With r2SCAN meta-GGA, we obtain for Ti₃Pd₂Zn [No. 99] a Bader partial charge averaged over Ti sites of 0.98 e, a Bader partial charge averaged over Pd sites of -1.24 e and a Bader partial charge averaged over Zn sites of -0.32 e. With r2SCAN+rVV10, we obtain for C₁₆H₁₀CuF₆N₂O₂ [No. 2] a Bader partial charge averaged over N sites of -1.30 e, a Bader partial charge averaged over H sites of 0.08 e, a Bader partial charge averaged over Cu sites of 1.17 e, a Bader partial charge averaged over C sites of 0.44 e, a Bader partial charge averaged over O sites of -1.20 e and a Bader partial charge averaged over F sites of -0.68 e. Calculations on CaNi2Al10 [Cmcm] with r2SCAN meta-GGA yield a Bader partial charge averaged over Ca sites of 1.29 e, a Bader partial charge averaged over Ni sites of -2.42 e and a Bader partial charge averaged over Al sites of 0.36 e. With r2SCAN meta-GGA, we obtain for kappa-AlF₃ a Bader partial charge averaged over Al sites of 2.66 e and a Bader partial charge averaged over F sites of -0.89 e. Calculations on Nb₂W [No. 139] with r2SCAN meta-GGA yield a Bader partial charge averaged over Nb sites of 0.39 e and a Bader partial charge averaged over W sites of -0.78 e. With r2SCAN meta-GGA, we obtain for USnO [No. 129] a Bader partial charge averaged over U sites of 1.96 e, a Bader partial charge averaged over Sn sites of -0.61 e and a Bader partial charge averaged over O sites of -1.35 e. With r2SCAN+rVV10, we obtain for K₃TaTeSe₃ [No. 160] a Bader partial charge averaged over K sites of 0.81 e, a Bader partial charge averaged over Ta sites of 1.77 e, a Bader partial charge averaged over Te sites of -1.08 e and a Bader partial charge averaged over Se sites of -1.04 e. Calculations on NbPdAu [No. 62] with r2SCAN meta-GGA yield a Bader partial charge averaged over Nb sites of 1.27 e, a Bader partial charge averaged over Pd sites of -0.50 e and a Bader partial charge averaged over Au sites of -0.76 e. Calculations on MgHfSe₃ [No. 36] with r2SCAN+rVV10 yield a Bader partial charge averaged over Mg sites of 1.67 e, a Bader partial charge averaged over Hf sites of 2.05 e and a Bader partial charge averaged over Se sites of -1.24 e. Calculations on RaMgPH [No. 156] with r2SCAN meta-GGA yield a Bader partial charge averaged over Ra sites of 1.40 e, a Bader partial charge averaged over Mg sites of 1.58 e, a Bader partial charge averaged over P sites of -2.18 e and a Bader partial charge averaged over H sites of -0.80 e. Calculations on SrV₂O₄ [No. 59] with r2SCAN+U yield a Bader partial charge averaged over Sr sites of 1.62 e, a Bader partial charge averaged over V sites of 1.90 e and a Bader partial charge averaged over O sites of -1.36 e. Calculations on Y₅TiN₆ [No. 12] with r2SCAN meta-GGA yield a Bader partial charge averaged over Y sites of 1.91 e, a Bader partial charge averaged over Ti sites of 1.96 e and a Bader partial charge averaged over N sites of -1.92 e. Calculations on antiperovskite Sr₃SnO with r2SCAN+rVV10 yield a Bader partial charge averaged over Sr sites of 1.34 e, a Bader partial charge averaged over Sn sites of -2.46 e and a Bader partial charge averaged over O sites of -1.56 e. Calculations on C₂₆H₂₂CuN₈O₁₂ [No. 2] with r2SCAN+rVV10 yield a Bader partial charge averaged over Cu sites of 1.19 e, a Bader partial charge averaged over C sites of 0.70 e, a Bader partial charge averaged over O sites of -1.25 e, a Bader partial charge averaged over N sites of -1.32 e and a Bader partial charge averaged over H sites of 0.28 e. With r2SCAN+rVV10, we obtain for La₂CuBi₄ [No. 115] a Bader partial charge averaged over La sites of 1.47 e, a Bader partial charge averaged over Cu sites of -0.31 e and a Bader partial charge averaged over Bi sites of -0.66 e. With r2SCAN meta-GGA, we obtain for Ag₇Al₂ [No. 164] a Bader partial charge averaged over Ag sites of -0.31 e and a Bader partial charge averaged over Al sites of 1.07 e.